First-principles data

HSE06 on r²SCAN geometries run on BAs (F-43m) with C on 3.12% of the As sites (1.1×10²¹ cm⁻³), periodic array of neutral dopants, at the undoped r2SCAN lattice, no spin-orbit coupling (remark: not checked against measurements) finished: Fermi level below the valence band edge = 0.377 eV, Fermi level below the conduction band edge = 2.163 eV
LAK on r²SCAN geometries run on bulk GaP (F-43m) in which Zn substitutes for 6.25% of the Ga (N_Zn = 1.5×10²¹ cm⁻³), periodic array of neutral dopants, at the undoped r2SCAN lattice, no spin-orbit coupling (remark: not checked against measurements) finished: Fermi level below the valence band edge = 0.296 eV, Fermi level below the conduction band edge = 2.505 eV
DFT (r2SCAN) run on c-Ge (Fd-3m) at a substitutional Zn doping level of 6.8×10²⁰ cm⁻³ (atomic fraction 1.56%), periodic array of neutral dopants, at the undoped r2SCAN lattice, no spin-orbit coupling, conduction band edge taken at L (remark: not checked against measurements) finished: Fermi level below the valence band edge (undoped host with as many holes in jellium) = 0.491 eV
r²SCAN on r²SCAN+rVV10 geometries run on 2H-MoSe₂ (space group P63/mmc) with Sb replacing 2.08% of the Se atoms (6.7×10²⁰ cm⁻³), bulk layered crystal, periodic array of neutral dopants, at the undoped r2SCAN+rVV10 lattice, no spin-orbit coupling (remark: not checked against measurements) finished: Fermi level below the valence band edge (undoped host with as many holes in rigid bands) = 0.287 eV, density of states at the Fermi level (undoped host with as many holes in rigid bands) = 3.8e+21 per eV per cm³
DFT (r2SCAN) run on P-4m2 GaAlAs₂ with 6.8×10²⁰ Si atoms/cm³ occupying 3.12% of the As positions, ordered alloy, periodic array of neutral dopants, at the undoped r2SCAN lattice, no spin-orbit coupling (remark: not checked against measurements) finished: Fermi level below the valence band edge (undoped host with as many holes in jellium) = 0.185 eV
DFT (r2SCAN) run on InSb (F-43m) with Hg on 3.12% of the In sites (4.5×10²⁰ cm⁻³), periodic array of neutral dopants, at the undoped r2SCAN+rVV10 lattice, no spin-orbit coupling (remark: not checked against measurements) finished: Fermi level below the valence band edge (undoped host with as many holes in jellium) = 0.199 eV
HSE06 on r²SCAN geometries run on InAlP2 (P-4m2) with Zn on 6.25% of the Al sites (6.8×10²⁰ cm⁻³), ordered alloy, periodic array of neutral dopants, at the undoped r2SCAN lattice, no spin-orbit coupling (remark: not checked against measurements) finished: Fermi level below the valence band edge (undoped host with as many holes in rigid bands) = 0.219 eV, density of states at the Fermi level (undoped host with as many holes in rigid bands) = 6.5e+21 per eV per cm³
DFT (r2SCAN) run on Be-doped AlP (F-43m, 3.8×10²⁰ cm⁻³, 1.56% of Al sites substituted), periodic array of neutral dopants, at the undoped r2SCAN lattice, no spin-orbit coupling (remark: not checked against measurements) finished: Fermi level below the valence band edge (undoped host with as many holes in jellium) = 0.080 eV